Compound  Symmetry  System  Functional  Remark  Energy of substitution [eV]
cubic CaMgYZn  No. 216  Al substitutional on Zn (AlZn), 1 in 8  DFT (PBEsol)  -  -0.34
cubic Li3SrTa4O12  No. 204  Cu substitutional on Li (CuLi), 1 in 6  WC  doubtful: it includes the strain energy of another functional's geometry  3.58
trigonal WMoAl2N4  No. 156  P substitutional on N (PN) (next to 4 Al), 1 in 16  r2SCAN meta-GGA  -  5.16
orthorhombic LaCu10In  No. 47  Pt substitutional on Cu (PtCu) (site 3 of 5), 1 in 20  MACE-MPA-0 (machine-learned potential)  -  -0.93
alpha-B  R-3m  Sn substituting for B (6-fold site), 1 in 48  r2SCAN meta-GGA  -  7.87
monoclinic Ru5CuAl6  No. 12  Pb substitutional on Al (PbAl) (next to 6 Al, 2 Cu and 6 Ru), 1 in 12  PET-OMAD-S (machine-learned potential)  -  3.06
monoclinic Hf10VSnSb4  No. 5  W substitutional on Hf (W_Hf) (6-fold site), 1 in 20  DFT (PBEsol)  -  1.09
CuAl2-type FeSn2  -  Ir substitutional on Fe (IrFe), 1 in 8  HSE06 hybrid DFT  not the ground state; doubtful: it includes the strain energy of another functional's geometry  -1.30
orthorhombic In2Al3As3Sb2  No. 44  Te substitutional on Sb (TeSb) (next to 4 Al), 1 in 10  BEEF-vdW  doubtful: it includes the strain energy of another functional's geometry  0.07
trigonal TiTa5Al2C4  No. 156  Ge substitutional on Al (GeAl) (next to 6 Al and 6 Ta), 1 in 8  DFT (PBEsol)  -  0.30
trigonal Sc3In2GaN6  No. 164  O substitutional on N (ON) (next to 3 Ga and 3 In), 1 in 18  SevenNet-l3i5+D3(BJ) (machine-learned potential)  -  -2.80
monoclinic Sc3AsTe  No. 11  In substitutional on Sc (InSc) (12-fold site), 1 in 18  PET-MAD-S 1.6 (machine-learned potential)  -  0.74
zinc-blende HgSe  No. 216  Mn substitutional on Hg (MnHg), 1 in 16  r2SCAN meta-GGA  -  -1.33
orthorhombic Zr3Ge2SiN8  No. 44  In substitutional on Zr (InZr) (6-fold site), 1 in 6  SevenNet-l3i5 (machine-learned potential)  -  4.63
α-PbO2-type GeO2  -  Co substitutional on Ge (CoGe), 1 in 8  GAM  doubtful: it includes the strain energy of another functional's geometry  3.67
trigonal Ga3AlSe4  No. 156  Bi substitutional on Se (BiSe) (site 5 of 8), 1 in 24  SevenNet-l3i5+D3(BJ) (machine-learned potential)  -  1.80